Crystal & Space group & System & Method & Remark & Result & observed \\
\hline
Ba$_3$CeTe$_7$ & Imm2 & - & phonons at Γ and the response to a field (r2SCAN+rVV10) & - & total (electronic + ionic) dielectric constant passed to AMSET 17.2; effective polar phonon energy 15 meV & - \\
Cu$_2$ZnSiTeS$_3$ & Cm & - & r²SCAN & - & theoretical density 4.65 g/cm^3; energy above the lowest-energy combination of other phases 50 meV/atom; crystal binding energy relative to isolated atoms 3.65 eV atom⁻¹ & - \\
Al$_2$SeS$_2$ & I4$_1$md & - & r2SCAN+rVV10 & - & theoretical density 2.72 g/cm^3; energy above the lowest-energy combination of other phases 20 meV/atom; crystal binding energy relative to isolated atoms 4.42 eV atom⁻¹ & - \\
Y6CoBi2 & P-62m & - & r2SCAN, from the optical spectrum & - & ħω_p (Drude) 1.89 eV & - \\
Hf$_3$InN & Cmcm & - & the Boltzmann equation for a metal (r2SCAN, scaled by Ziman's formula, with PBEsol's spin-orbit correction) & - & phonon-limited resistivity at 77 K from the Ziman formula (r2SCAN, including any spin-orbit correction) 5.48 micro-ohm cm & - \\
TlLaTe$_4$ & P4/nbm & - & strained cells' stresses (r2SCAN+rVV10) & - & longitudinal elastic constant supplied to AMSET 57 GPa & - \\
MnV$_2$O$_5$ & Cmcm & temperature: 300 & Boltzmann equation in PET-OMat, on a structure that the potential relaxed and DFT didn't & without scattering by spins & MLIP-BTE κ$_l$ ∥ b at 300 K 1.63 W/m·K; κ$_L$ along c at 300 K (MLIP-BTE) 3.24 W/m·K & - \\
Sc$_{12}$Ni$_6$In & Im$\bar{3}$ & - & r²SCAN & - & atomic volume 19.3 A^3/atom & - \\
SrNb$_8$O$_{14}$ & Pbam & temperature: 600 & r²SCAN & - & κ$_L$,c(600 K) from DFT (r2SCAN) + phonon BTE 2.75 W/m·K & - \\
SmMgAl4 & F-43m & - & r²SCAN & 4f moments left out & net magnetic moment μ 0.00 μ_B/atom & - \\
BaMg$_2$Sb$_2$ & P$\bar{3}$m1 & carriers: electrons, per-atom: 0.05 & GGA-PBEsol & - & superconducting transition temperature at a doping of 0.05 electrons per atom 0.0 K; superconducting transition temperature from anisotropic theory with 0.05 added electrons per atom 0.0 K; e-ph coupling parameter at an excess electron concentration of 0.05 per atom 0.17; logarithmically averaged phonon energy ħω_log with 0.05 added electrons per atom 12.3 meV & - \\
Hf$_2$NiAl$_3$(02$\bar{2}$1) surface & R$\bar{3}$m & - & r²SCAN & - & surface formation energy 1.96 J/m² & - \\
InMo4O6 & P4/mbm & - & r2SCAN+U & - & atomic volume 13.2 A^3/atom & - \\
La$_4$Ni$_3$Sb$_8$ & I$\bar{4}$2m & - & r2SCAN+rVV10 & - & formation energy -0.91 eV atom⁻¹ & - \\
CuZn2GaS4 & I-42m & - & phonons at Γ and the response to a field (r2SCAN+rVV10) & - & total (electronic + ionic) dielectric constant passed to AMSET 8.9; effective polar phonon energy 41 meV & - \\
chalcopyrite ZnSnP2 & I-42d & - & HSE & - & formation energy -0.26 eV atom⁻¹ & formation enthalpy = -86.6 kJ/mol \\
Mg$_2$AlCr$_3$S$_8$ & R$\bar{3}$m & - & HSE & - & Λ at κ$_{cum}$/κ$_L$ = 0.5 (HSE06 phonon BTE, 300 K) 140.6 nm; τ$_{4ph}$⁻¹/τ$_{tot}$⁻¹ for heat-carrying phonons at T = 300 K (HSE06, Boltzmann equation) 4.1 % & - \\
CdInAlSe$_4$ & I$\bar{4}$ & - & r2SCANh & - & formation energy -0.90 eV atom⁻¹ & - \\
Mo3Re2C & P4132 & - & r²SCAN & - & atomic volume 13.7 A^3/atom & - \\
Y$_5$AsS$_4$ & Immm & - & r²SCAN & - & majority-minus-minority spin polarisation of the current 0.00 %; lowest Drude plasma frequency in any crystal direction 5.05 eV; plasma frequency maximized over polarization directions 6.16 eV; resistivity scaling figure of merit ρ$_0$ × λ 13.1 10⁻¹⁶ Ω m²; ρλ figure of merit along the optimum axis 11.2 10⁻¹⁶ Ω m²; ρ × λ (worst-case axis) 15.8 10⁻¹⁶ Ω m² & - \\
SrZnOTe & P6$_3$mc & - & Boltzmann equation in r2SCAN & - & fraction of the phonon thermal conductivity carried by interband tunneling at 300 K (r2SCAN BTE) 1.25 %; κ$_L$,max/κ$_L$,min at 300 K (r2SCAN, BTE) 2.55; lowest directional κ$_L$ at 300 K (r2SCAN, phonon BTE) 2.31 W/m·K; mode-averaged phonon linewidth normalized by frequency at 300 K with the r2SCAN meta-GGA 1.5 %; r2SCAN BTE lattice thermal conductivity at 300 K, averaged over x, y and z 4.69 W/m·K & - \\
NbAsO5 & C2/c & (001) surface & r2SCAN+rVV10 & may be polar & surface formation energy 1.34 J/m² & - \\
β-NaGaO$_2$ & - & - & r²SCAN & - & net magnetic moment μ 0.00 μ_B/atom & - \\
S$_4$N$_2$ & P4$_2$nm & - & HSE & - & N$_v$*K* (electrons, HSE06) 1; HSE06 electron effective mass along the lightest direction 1.21 m_e; HSE06 electron effective mass along the heaviest direction 2.58 m_e; minimum vertical separation between the two lowest conduction bands near the CBM (HSE06) 0.35 eV; assured HSE06 conduction-band complexity factor 1; assured electron density-of-states effective mass (HSE06) 1.48 m_e & - \\
ordered Mg$_{0.5}$Cd$_{0.5}$O & Pna2$_1$ & - & HSEsol & - & theoretical smallest direct gap 2.86 eV; theoretical density 5.18 g/cm^3; energy above the lowest-energy combination of other phases 86 meV/atom & - \\
Sr2Fe3O8 & P-1 & (112) surface & r²SCAN & - & surface formation energy 0.56 J/m² & - \\
Na4Bi2O5 & P-1 & - & r²SCAN & - & theoretical density 5.70 g/cm^3; energy above the lowest-energy combination of other phases 12 meV/atom; crystal binding energy relative to isolated atoms 3.62 eV atom⁻¹ & - \\
HgZrS$_2$ & P$\bar{1}$ & - & HSE & - & theoretical VBM–CBM gap 0.00 eV & - \\
Ca$_3$SbBO$_3$ & P6$_3$/mmc & - & HSE & - & theoretical VBM–CBM gap 2.90 eV & - \\
Sc9Al3N2 & P-3m1 & - & r²SCAN & the magnetic order is undecided & net magnetic moment μ 0.13 μ_B/atom & - \\
Fe$_3$Co$_5$ & Cmmm & - & r2SCAN+DMFT at 600 K with a fixed double counting, paramagnetic, with an assumed rate for phonons & - & ρ$_{DMFT}$(600 K) 69 micro-ohm cm; DMFT thermopower in the paramagnetic state at 600 K 0.0 μV K⁻¹ & - \\
WTeSe & P$\bar{3}$m1 & - & Boltzmann equation in r2SCAN+D4 & - & fraction of the phonon thermal conductivity carried by interband tunneling at 300 K (r2SCAN BTE) 0.00 %; r2SCAN BTE lattice thermal conductivity at 300 K, averaged over x, y and z 22.58 W/m·K; average frequency-normalised phonon broadening at 300 K from r2SCAN including dispersion interactions 0.3 %; κ$_{lat}$ along the lowest-conductivity axis (T = 300 K, r2SCAN+rVV10) 1.80 W/m·K; κ$_L$,max/κ$_L$,min at 300 K (r2SCAN, BTE) 18.34 & - \\